Calculated properties

crystal	space group	functional	result
MnRh2O6	P42/mnm	r²SCAN+U	product of resistivity and electron mean free path along the least favourable axis 117 ×10⁻¹⁶ Ω m²; current spin polarisation P 54 %
CaIrP	Pmc21	DFT-r2SCAN	Bader partial charge averaged over Ca sites 1.43 e; Bader partial charge averaged over Ir sites -0.89 e; Bader partial charge averaged over P sites -0.54 e
C8H7NO3S	P21/m	r²SCAN+rVV10	calculated bandgap 3.71 eV
AgPdInF6	P42nm	DFT-HSE06	calculated bandgap 2.92 eV
(NH4)2S5	P21/c	DFT-HSE06	calculated bandgap 3.16 eV
Cs2AgNbS4	Fddd	r²SCAN+rVV10	hole eff. mass (a direction) 0.90 mₑ; m_h* along b 3.8 mₑ; c-axis hole mass m_h,c 37 mₑ
Ag(O2)F	P21	r²SCAN+rVV10	C44 19.4 GPa; C55 11.7 GPa; C66 12.6 GPa; C15 -6.3 GPa; C25 0.0 GPa; C35 -2.2 GPa
Hg5TeSe4	P3m1	r²SCAN+rVV10	C11 66.1 GPa; C12 45.6 GPa; C13 36.5 GPa; C33 79.8 GPa; C44 9.8 GPa; C14 0.8 GPa
TaW4Mo5	P4/mmm	DFT-r2SCAN	average Bader volume per Ta atom 15.1 Å³; average Bader volume per W atom 16.6 Å³; average Bader volume per Mo atom 15.6 Å³
La5Al2Bi	I4/mcm	DFT-r2SCAN	Bader partial charge averaged over La sites 0.97 e; Bader partial charge averaged over Al sites -1.53 e; Bader partial charge averaged over Bi sites -1.77 e
CrMnAlC	P-3m1	DFT-r2SCAN	interband contribution to ε_2 at 3 eV 17; interband contribution to ε_2 at 5 eV 14
La2NiAl6Si4	R-3m	DFT-r2SCAN	cell volume per atom 20.1 A^3/atom
Sr2MnNi3Ge4	P-4m2	DFT-r2SCAN	Mn magnetic moment 3.62 μB
Sr4Cu6F19	I23	DFT-r2SCAN	Cu magnetic moment 0.66 μB
Mg2CrN3	Cmc21	DFT-HSE06	calculated bandgap 1.72 eV
weberite-type Na2NiGaF7	-	r²SCAN+U	number of 3d electrons per nickel atom in filled states 8.1; DOS-weighted average of E − E_VBM over occupied Ni 3d states -1.61 eV; number of 4s electrons per gallium atom in filled states 0.4; DOS-weighted average of E − E_VBM over occupied Ga 4s states -6.73 eV; number of 4p electrons per gallium atom in filled states 0.5; DOS-weighted average of E − E_VBM over occupied Ga 4p states -4.63 eV